First-principles data

When the (11$\bar{2}$0) face of Hg$_2$SeTe (P3m1, trigonal) (4.5 Å thick) is calculated with PBE+D3(BJ) (remark: doubtful: it includes the strain energy of another functional's geometry), the γ$_{surf}$ is 0.22 J m-2.
We ran LDA on the (010) face of Ta$_2$NbCN$_2$ (Amm2, orthorhombic) (18.3 Å thick) (remark: doubtful: it includes the strain energy of another functional's geometry) and found that its γ$_{surf}$ is 3.68 J m-2.
When the (11-20) surface of Sc2TaNbN4 (P-6m2) (4.6 Å film) is calculated with PBE, the γ$_{surf}$ is 2.72 J m-2.
When the (111) surface of fluorite-type CoSi2 (Fm-3m) (15.3 Å film) is calculated with revPBE (remark: doubtful: it includes the strain energy of another functional's geometry), the γ$_{surf}$ is 1.41 J m-2.
When the (11$\bar{2}$0) face of MgCd$_2$SeTe$_2$ (P3m1, trigonal) (4.5 Å thick) is calculated with r2SCAN, the γ$_{surf}$ is 0.27 J m-2.
When the (100) face of WMo$_2$ (Fmmm, orthorhombic) (6.3 Å thick) is calculated with MACE-MPA-0 (machine-learned potential), the γ$_{surf}$ is 3.46 J m-2.
We ran r2SCAN on the (10$\bar{1}$0) face of 6H-ZnS (P6$_3$mc, hexagonal) (7.7 Å thick) and found that its γ$_{surf}$ is 0.89 J m-2.
We ran PBEsol+D3 on the (10$\bar{1}$1) face of T2-MgAl$_2$C$_2$ (5.2 Å thick) (remark: doubtful: it includes the strain energy of another functional's geometry) and found that its γ$_{surf}$ is 1.86 J m-2.
We ran PBEsol on the (100) face of β-GaAlO$_3$ (11.9 Å thick) (remark: doubtful: it includes the strain energy of another functional's geometry) and found that its γ$_{surf}$ is 0.59 J m-2.
When the (100) face of TiNiSi$_2$ (Pmn2$_1$, orthorhombic) (3.8 Å thick) is calculated with r²SCAN+rVV10 (remark: doubtful: it includes the strain energy of another functional's geometry), the γ$_{surf}$ is 1.79 J m-2.
When the (001) surface of BaFe2Se3 (Pnma) (4.5 Å film) is calculated with PBEsol (remark: not the ground state), the γ$_{surf}$ is 0.60 J m-2.
We ran SevenNet-0 (machine-learned potential) on the (11-20) surface of CdZnO2 (P3m1) (6.7 Å film) and found that its γ$_{surf}$ is 0.59 J m-2.
We ran PET-OMAD-S (machine-learned potential) on the (11$\bar{2}$0) face of PdTeSe (P3m1, trigonal) (3.9 Å thick) and found that its γ$_{surf}$ is 0.57 J m-2.
We ran PBE on the (11$\bar{2}$0) face of Li$_2$TaNbO$_6$ (R$\bar{3}$, rhombohedral) (10.3 Å thick) (remark: doubtful: it includes the strain energy of another functional's geometry) and found that its γ$_{surf}$ is 0.89 J m-2.
When the (110) surface of zinc-blende GaN (F-43m) (4.9 Å film) is calculated with PBE (remark: doubtful: it includes the strain energy of another functional's geometry), the γ$_{surf}$ is 1.92 J m-2.
When the (100) face of rutile SnO$_2$ (9.5 Å thick) is calculated with PBEsol, the γ$_{surf}$ is 1.28 J m-2.
We ran PBE on the (110) surface of IrCoNiCu (Pmm2) (8.5 Å film) and found that its γ$_{surf}$ is 1.87 J m-2.
We ran PBEsol on the (110) face of bcc In (5.4 Å thick) (remark: doubtful: it includes the strain energy of another functional's geometry) and found that its γ$_{surf}$ is 0.49 J m-2. Experimentally, In (phase not stated) has a mean surface energy of 0.674 J/m² (high temperature, printed temperature unit doubtful).
We ran PBE on the (11$\bar{2}$0) face of HfNb$_2$VC$_4$ (R3m, rhombohedral) (7.9 Å thick) and found that its γ$_{surf}$ is 3.03 J m-2.
We ran PBEsol on the (110) face of L10 FePt (P4/mmm, tetragonal) (7.6 Å thick) and found that its γ$_{surf}$ is 2.57 J m-2.
When the (010) surface of SnGeO4 (Cmmm) (13.1 Å film) is calculated with PBEsol, the γ$_{surf}$ is 1.11 J m-2.
We ran LDA on the (11$\bar{2}$0) face of RuIrSi$_4$ (R$\bar{3}$m, rhombohedral) (5.7 Å thick) (remark: doubtful: it includes the strain energy of another functional's geometry) and found that its γ$_{surf}$ is 1.77 J m-2.
When the (110) face of osbornite (TiN) (4.5 Å thick) is calculated with MACE-MPA-0 (machine-learned potential), the γ$_{surf}$ is 2.84 J m-2.
When the (110) face of GeSiO$_4$ (C222$_1$, orthorhombic) (5.0 Å thick) is calculated with PBE (remark: doubtful: it includes the strain energy of another functional's geometry), the γ$_{surf}$ is 0.57 J m-2.